Q: What does harmonic transition-state theory on r2SCAN+rVV10//rev-vdW-DF2 give for the conversion of Rh(acac)(CO)2* to co-adsorbed Rh(CO)2* and acac* on Rh(111) covered beforehand with 3.8 CO per nm² (1.57 nm² cell, acac: acetylacetonate) (remark: the same calculation in rev-vdW-DF2 missed its lab check on clean surfaces' barriers; the slab's lower magnetic state isn't used; may be too fast, as any rise to the separated fragments isn't counted)?
A: The log10(k_1/s⁻¹), forward step, T = 200 °C is 2.7, the log10(k_1/s⁻¹), forward step, T = 300 °C is 4.4, the log10(k_1/s⁻¹), forward step, T = 400 °C is 5.7 and the log10 of the unblocked reaction probability per gas-surface encounter at 300 °C (no blocking by the layer) is 0.0.

Q: What does harmonic transition-state theory on RPBE//rev-vdW-DF2 give for the reaction CH3CHCH2N(CH3)CH3* → CH3N(CH3)CH2CHCH2* + H* on Ni/Si-terminated NiSi(010) (axes b < a < c)?
A: The log10(k_1/s⁻¹), forward step, T = 200 °C is -2.8, the log10(k_1/s⁻¹), forward step, T = 300 °C is -0.1, the log10(k_1/s⁻¹), forward step, T = 400 °C is 1.9 and the common logarithm of the rate constant of the back reaction in s⁻¹ per site, at 300 °C and unit coverages is -2.0.

Task: estimate the harmonic transition-state theory on rev-vdW-DF2 result for dissociation of adsorbed AlI3 into AlI2* and I* on Al-terminated Ni2Al3(10-11) (remark: this method missed its lab check on barriers; it probably has a faster way to split).
Answer: log10(k_1/s⁻¹), forward step, T = 200 °C 10.2, log10(k_1/s⁻¹), forward step, T = 300 °C 10.7, log10(k_1/s⁻¹), forward step, T = 400 °C 11.0, common logarithm of the rate constant of the back reaction in s⁻¹ per site, at 300 °C and unit coverages 9.6 and log10 of the reactive sticking probability at 300 °C 0.0

Task: estimate the harmonic transition-state theory on optB88-vdW//rev-vdW-DF2 result for the reaction Cu(P(CH3)3)(acac)* → Cu(CH3C(O)CHC(CH2)O)(P(CH3)3)* + H* on Al/Cu-terminated θ-CuAl2(101) (acac: acetylacetonate) (remark: the same calculation in rev-vdW-DF2 missed its lab check on barriers; only an estimate, as no saddle converged).
Answer: log10(k_1/s⁻¹), forward step, T = 200 °C 4.9, log10(k_1/s⁻¹), forward step, T = 300 °C 6.2, log10(k_1/s⁻¹), forward step, T = 400 °C 7.1, common logarithm of the rate constant of the back reaction in s⁻¹ per site, at 300 °C and unit coverages 5.1 and log10 of the reactive sticking probability at 300 °C 0.0

Q: What does harmonic transition-state theory on r2SCAN+rVV10//rev-vdW-DF2 give for MoF6(a) → MoF5(a) + F(a) on the Mo(321) surface with a preadsorbed fluorine density of 10.8 atoms/nm² (periodic surface cell of 1.11 square nanometres) (remark: the same calculation in rev-vdW-DF2 missed its lab check on clean surfaces' barriers; it may split as it lands; may be too fast, as any rise to the separated fragments isn't counted)?
A: The log10(k_1/s⁻¹), forward step, T = 200 °C is 10.2, the log10(k_1/s⁻¹), forward step, T = 300 °C is 10.5 and the log10(k_1/s⁻¹), forward step, T = 400 °C is 10.8.

Q: What does harmonic transition-state theory on r2SCAN+rVV10//rev-vdW-DF2 give for the elementary step Al(CH3CH(CH2)CH3)2* + ZrF4* → Al(CH3CH(CH2)CH3)2F* + ZrF3* over the Al-terminated D023 ZrAl3(110) slab (remark: the same calculation in rev-vdW-DF2 missed its lab check on barriers; the saddle has no imaginary mode on a rigid slab)?
A: The log10 of the forward rate constant in site⁻¹ s⁻¹ at 200 °C and unit coverages is 3.1, the log10 of the forward rate constant in site⁻¹ s⁻¹ at 300 °C and unit coverages is 5.0, the log10 of the forward rate constant in site⁻¹ s⁻¹ at 400 °C and unit coverages is 6.3 and the common logarithm of the rate constant of the back reaction in s⁻¹ per site, at 300 °C and unit coverages is 9.3.

Task: estimate the harmonic transition-state theory on rev-vdW-DF2 result for the splitting of surface-bound N2H4 into surface-bound NH2NH and one hydrogen adatom on iridium (211) precovered with methylcyclopentadienyl at an areal density of 1.6 nm⁻² (periodic surface cell of 1.82 square nanometres) (remark: this method missed its lab check on clean surfaces' barriers).
Answer: log10(k_1/s⁻¹), forward step, T = 200 °C 8.9, log10(k_1/s⁻¹), forward step, T = 300 °C 9.6, log10(k_1/s⁻¹), forward step, T = 400 °C 10.1 and common logarithm of the rate constant of the back reaction in s⁻¹ per site, at 300 °C and unit coverages 2.4

Task: estimate the harmonic transition-state theory on RPBE//rev-vdW-DF2 result for the splitting of adsorbed SiI3N(CH3)2 into adsorbed SiI2N(CH3)2 and one iodine adatom on the silicon-terminated (210) face of HfSi (axis lengths b < c < a) (remark: an adsorbate has partly split; it probably has a faster way to split; further bonds break past the saddle).
Answer: log10(k_1/s⁻¹), forward step, T = 200 °C 11.3, log10(k_1/s⁻¹), forward step, T = 300 °C 11.5 and log10(k_1/s⁻¹), forward step, T = 400 °C 11.7